First-principles data

Task: estimate the rev-vdW-DF2 result for SiH$_{3}$N(C(CH$_{3}$)(NCH(CH$_{3}$)$_{2}$))(CH(CH$_{3}$)$_{2}$) on the Ni/Si-terminated NiSi(111) surface (remark: this method missed its lab check).
Answer: adsorption energy (negative if bound) -1.36 eV and formation energy (against CH4(g), NH3(g), SiH4(g) and H2(g)) 5.12 eV

Task: estimate the optB88-vdW//rev-vdW-DF2 result for O$_{2}$ on Pt(111) (remark: the same calculation in rev-vdW-DF2 missed its lab check).
Answer: adsorption energy (negative if bound) -0.85 eV and formation energy (against H2O(g) and H2(g)) 3.92 eV

Task: estimate the optB88-vdW result for atomic F adsorbed on bare C54-TiSi2(001) (coverage 0.64 per nm²) (remark: not checked against measurements; the thin slab distorts; the surface is metastable, as it has a lower form).
Answer: adsorption energy (negative if bound) -5.81 eV and adsorption energy (against half a free F2 molecule) -4.70 eV

Q: What does ωB97M-V//r2SCAN+rVV10 give for RuCp2 adsorbed on fluorinated α-Al2O3(0001), with 15.3 bridging F per nm² (not dissociated, surface concentration 0.73E14 cm-2) (remark: not checked against measurements)?
A: The adsorption energy (negative if bound) is -0.48 eV.